Calculated properties

We ran r²SCAN+rVV10 on a neutral As atom on C's site in H-covered diamond(111) (0.88 nm² cell) (remark: this method missed its lab check; a carrier lies partly on the slab's underside; includes a rearrangement of the surface; its electronic state is in doubt; other bonds change too) and found that its segregation energy from the eighth atomic layer to the top atomic layer (negative if favourable) is -3.78 eV.